compound, system, functional, remark, mean static electronic polarizability [Å³]
gaseous Si(vinyl), name: vinylsilicon, ωB97M-V without VV10//ωB97X-D3(BJ), not checked against measurements, 9.91